oxygen vacancy in amorphous In–Ga–Zn–O (In:Ga:Zn = 5:1:3), O-In2Ga1 sites, averaged by DFT-r2SCAN (remark: a learned potential made the glass; not checked against measurements) -> ΔE relative to the O-site average, q = +2 0.17 eV